Calculated properties

When Nb2O3 (C2/c) is calculated with PBEsol, the calculated E_gap is 0.00 eV.
We ran LDA on HfTaS2Te2 (P3m1) and found that its density of states within about 0.4 eV of the Fermi energy is 0.462 states/eV per atom.